Computed values

| formula | system | method | remark | N-C bond distance [Å] | N-W bond distance [Å] | height along the surface normal, measured from the adsorbate-free slab's topmost heavy atom [Å] |
|---|---|---|---|---|---|---|
| amorphous SiO<sub>2</sub> surface with OH at an areal density of 4.1 nm⁻² | N atom (in C8H18N2W; bonded to C and W; one of 2 alike) of the adsorbed product of the step O-H* + O-W(NtBu)2(NMe2)* → (O)2W(NtBu)2* + HNMe2 (earlier: W(NtBu)2(NMe2)2 binds at O-H and loses NMe2 as HNMe2), θ = 0.69 nm⁻² | r2SCAN+rVV10 | one small patch, and a learned potential made the glass; the surface is metastable, as it has a lower form; the product may have lower forms | 1.45 | 1.75 | -0.4 |